Computed values

With r2SCAN+rVV10, we obtain for a RuAl/ZrO2/RuAl capacitor (polar Pca2_1 (001) film, (110) electrodes, short-circuited) (8 cation planes thick, CsCl-type RuAl strained to fit the film, abrupt single-domain model, polarization counted from cubic fluorite, polarized from bottom to top, with one O moved from the film's outermost layer into the electrode at the bottom interface, one per 80 Å², neutral cell) (remark: this method missed its lab check) an energy cost of moving the O atom from the film into the electrode of 2.23 eV.

Calculations on a shorted capacitor of polar (Pca21) Hf0.5Zr0.5O2 (001) between Zr(0001) electrodes (8 cation planes thick, ordered alloy, hcp Zr strained to fit the film, abrupt single-domain model, polarization counted from cubic fluorite, polarized from bottom to top, with one O moved from the film's outermost layer into the electrode at the top interface, one per 79 Å², neutral cell) with PBEsol with a finer k-mesh on r2SCAN+rVV10 geometries (remark: the same calculation in r2SCAN+rVV10 missed its lab check; the electrode is strained by up to 6.6%; an electrode reconstructed) yield an energy cost of moving the O atom from the film into the electrode of -0.45 eV.